We ran r2SCAN meta-GGA on rhombohedral Au4 Ga1 Sc2 Zn1 (No. 166) and found that its volume per atom is 17.5 Å³ per atom.
When monoclinic La2 Si1 Zn1(010) surface (No. 11) (8.2 Å slab) is calculated with HSE06 hybrid DFT (remark: doubtful: it includes the strain energy of another functional's geometry), the surface energy γ is 0.98 J m-2.